DFT results

CoPdNi$_2$ (C2/m) / EAM (force field) / cell volume per atom 12.1 A^3/atom
MgZn4O5 (R3m), neutral Zn vacancy (site 2 of 4), 30-atom cell / DFT-LDA (remark: doubtful: the moment doesn't fit the electron count, so bands are partly filled on this k-mesh) / calculated widest band gap in the vicinity of the Fermi level 1.207 eV / calculated occupied-unoccupied gap 0.000 eV [expt.: Zn0.8Mg0.2O (alloy, wurtzite, P63mc): optical gap = 3.75 eV (film, 300 K, nominal composition, Mg fraction 0.1725 by EDX, Tauc plot of absorption)]
silica (SiO$_2$) (P1), P dopant on an O site (site 1 of 8), 1 out of 16 / HSE06@PBE (remark: doubtful) / calculated widest band gap in the vicinity of the Fermi level 2.824 eV [expt.: undoped SiO2 (amorphous, fused silica): band gap = 8.9 eV]
Ca2Si3C (R32), neutral Ca vacancy (next to 2 C, 6 Ca and 12 Si), 24-atom cell / DFT (PBE) / average outward breathing displacement of the defect's nearest neighbours 0.005 angstrom / largest host-atom relaxation distance 0.231 angstrom
In2GaAs2Sb (Imm2), (100) surface, 4.3 Å film / HSE03 / ionization energy 5.33 eV
AlCu$_2$InO$_4$(11$\bar{2}$0) surface (P$\bar{3}$m1), film thickness 6.2 Å / DFT (PBE) / surface energy per unit area 0.57 J/m2
YIn$_2$GaN$_4$ (Cm), neutral Ga-site vacancy, 32-atom simulation cell / DFT (r2SCAN) (remark: doubtful) / total spin moment per cell 3 Bohr magnetons
Ta2W (P4/mmm), neutral W vacancy, 24-atom cell / DFT (r2SCAN) / average outward breathing displacement of the defect's nearest neighbours -0.028 angstrom / largest host-atom relaxation distance 0.044 angstrom
InAl$_2$P$_3$ (P3m1) / DFT (PBEsol) / average DOS within approximately ±0.2 eV of the Fermi level 0.371 states/eV per atom
Ti2Pt2AlP (R3m), Co substituting for Pt (next to 1 Al, 3 P and 4 Ti), 1 in 8 / DFT (PBE) / substitution energy E$_{sub}$ 0.67 eV
GeSc$_2$SeTe$_3$(1 0 0) surface (Imm2), film thickness 14.5 Å / hybrid DFT (HSE06) / electron affinity 3.86 eV
ZrSiO4 (F-43m), (110) surface, 8.8 Å film / HSE06@PBE / ionization energy 7.15 eV
Co5Pd2 (R-3m) / EAM (force field) / K$_0$ 177 GPa
SrZrAs$_2$ (R$\bar{3}$m), neutral Sr-site vacancy, 28-atom supercell, elemental reference states / DFT (PBEsol) / formation enthalpy 4.03 eV
C54 titanium disilicide(0 0 1) surface (Fddd), film thickness 4.3 Å / DFT (PBE) / work function Φ 3.94 eV [expt.: TiSi2 (Fddd): work function = 3.95 eV]
matlockite-type BaFBr, Te dopant on a Br site, 25% Te doping / DFT (PBE) / total spin moment per cell 1 Bohr magnetons / maximum local spin moment 0.576 Bohr magnetons